According to the Bethe-Salpeter equation for an X-ray absorption spectrum (on r²SCAN's bands), orthorhombic PF3 in Pnma (element: P) has a BSE-calculated cross-section σ at the first peak of the phosphorus K-edge NEXAFS spectrum of 1.23 Mb.